Simulation summary

According to r²SCAN, a (10-10) slab of Ti2NbRu6Al3 intermetallic (P-3m1) (11.1 Å thick layer) has a work function of 4.19 eV. According to PBEsol, Sn2Ge2SeTe3 (Cm) has a median energy of the optical transitions of 1.379 eV. According to r²SCAN, RuPd7Pt intermetallic (Imm2) (remark: doubtful) has a magnetic moment of 0.66 μB/atom. According to HSE03, a (0 1 0) slab of indium aluminum arsenide InAl2As3 (Cc) (18.5 Å thick layer) (remark: doubtful: it includes the strain energy of another functional's geometry) has a surface energy of 0.66 J/m2.